[r2SCAN] C2H8N2 (P21/c), at 2 GPa: calculated smallest direct gap = 4.853 eV
[SevenNet-0 (machine-learned potential)] Ag₂Al₄CoPt (P4mm, tetragonal): lowest optical phonon at the zone centre (negative if imaginary) = 19.88 cm⁻¹
[SevenNet-l3i5 (machine-learned potential)] MoNb₅W₄ (P4/mmm, tetragonal) (remark: without LO-TO splitting): highest zone-center phonon frequency = 210 cm⁻¹
[PET-OMat-S (machine-learned potential)] LiNbRuSi (F-43m) (remark: without LO-TO splitting): highest zone-center phonon frequency = 453 cm⁻¹
[MS-B86bl] Se₈TaTi₃ (P-3m1, trigonal): density of states within about 0.4 eV of the Fermi level = 0.366 states/eV per atom
[PBEsol] BaKP (F-43m, cubic), -2.4% equibiaxial strain in (110) (remark: doubtful): hole mass (harmonic mean over directions) = 1.206 m_e
[vdW-DF3-opt1] AlBi₃Ga₃P (Pmm2, orthorhombic): density of states within about 0.2 eV of the Fermi level = 0.081 states/eV per atom
[r²SCAN+rVV10] Cl₆Na₂Os (R-3, rhombohedral), -0.5% equibiaxial strain in (0001): largest spin moment on one atom = 1.341 μB, energy relative to the unstrained cell = 0.163 meV/atom, mean in-plane stress, positive in tension = -0.232 GPa
[HSE06] SSeTl₄ (C2/m, monoclinic), -2.4% biaxial strain in (010), no Poisson relaxation: density of states within about 0.2 eV of the Fermi level = 0.060 states/eV per atom
[AM05] Ge₄PdPt₃Zr₄ (Pm, monoclinic) (remark: doubtful: the average over energy may be far from the value at the Fermi level itself, and can even change the other way): density of states within about 0.4 eV of the Fermi level = 0.301 states/eV per atom
[rVV10] ClMnO₃ (Cmc2₁, orthorhombic), at a pressure of 2 GPa: calculated band gap = 1.59 eV
[r²SCAN+D3(BJ)] ZrTaSnS6 (Cm): density of states within about 0.2 eV of the Fermi level = 0.248 states/eV per atom
[LDA] SSc₄Se₂Si (Fmmm, orthorhombic): calculated band gap = 0.00 eV
[evGW@r²SCAN] Bi₃O₂S₃ (I4/mmm, tetragonal), at a pressure of 2 GPa: calculated smallest direct gap = 0.767 eV
[TM] OS₂Sc₂ (P4/nmm, tetragonal), +2.4% equibiaxial strain in (001): volume = 17.7 Å³ per atom
[SCAN+rVV10] Ag₂S₈SnY₂Zr (C2/m, monoclinic): calculated smallest direct gap = 0.245 eV
[GW (G0W0@r²SCAN)] InO₃Sb (Pnma, orthorhombic), applied [010]–[001] shear of +1.2%: calculated smallest direct gap = 3.058 eV
[PBEsol] AuSbSn (P2₁3, cubic), +3% biaxial strain in (001), no Poisson relaxation: density of states within about 0.4 eV of the Fermi level = 0.467 states/eV per atom, energy relative to the unstrained cell = 23.83 meV/atom, mean in-plane stress, positive in tension = 4.718 GPa
[MS0] AgAsSe (P21/m) (remark: doubtful: it includes the strain energy of another functional's geometry): formation energy = 0.00 eV per atom
[rVV10] Ne (Im-3m), +3% biaxial strain in the (001) plane (remark: doubtful: two programs disagree under rVV10): hole mass (harmonic mean over directions) = 5.336 m_e
[MACE-MPA-0 (machine-learned potential)] Cd₂Hg₂S₃Se₃Zn₂ (P1, triclinic), P1 ordering, 50% unlike pairs: energy relative to the Cm order = 2.829 meV/atom
[PBEsol] Nb3TiSi2Sn2 (P3m1): lowest optical phonon at the zone centre (negative if imaginary) = 92.17 cm⁻¹
[PBEsol] Al₄Ga₂P₃Sb₃ (P-4m2, tetragonal), -3.6% equibiaxial strain in (001): energy relative to the unstrained cell = 22.21 meV/atom, mean in-plane stress, positive in tension = -4.195 GPa
[PBEsol] CdMgS₂ (P3m1, trigonal): formation energy = -1.02 eV per atom
[DD-RSH-CAM] HfO₃ (Cmcm, orthorhombic): calculated band gap = 7.26 eV
[HSE06] Ba2Pd4AuSb3 (P-4m2): formation energy = -0.88 eV per atom
[PET-OMat-S (machine-learned potential)] CoPd7 (Fm-3m): lowest optical phonon at the zone centre (negative if imaginary) = 66.09 cm⁻¹
[HSE06] SrTaSbO6 (P312): calculated band gap = 4.70 eV
[r²SCAN+rVV10] OTi (P-62m, hexagonal), +0.75% equibiaxial strain in (0001): density of states within about 0.2 eV of the Fermi level = 0.114 states/eV per atom
[M08-HX] N₂SrZr (R-3m, rhombohedral): calculated smallest direct gap = 4.042 eV
[PBEsol] BaBi₂S₄ (Cmcm, orthorhombic): median energy of the optical transitions = 3.336 eV
[r2SCAN] Au₂Ni₅Rh₄ (P-1, triclinic): density of states within about 0.4 eV of the Fermi level = 1.106 states/eV per atom, spin polarisation near the Fermi level = -39.64 %, largest spin moment on one atom = 0.859 μB